| Crystal | System | Method | Remark | Smallest bond length d(Ti–N) [Å] | Longest Ti–N bond length [Å] | Bond length between surface Ti and adsorbate Co [Å] |
|---|---|---|---|---|---|---|
| pristine TiN(100) | surface Ti atom (bonded to 5 N, and to Co of the adsorbate; level with the adsorbate-free surface's top heavy atom) beside the adsorbed product of the step CCTBA → CO* + C11H10Co2O5* (CCTBA dissociates at its Co-C bond), θ = 0.86 nm⁻² | r2SCAN+rVV10 | the product may have lower forms | 2.11 | 2.13 | 3.01 |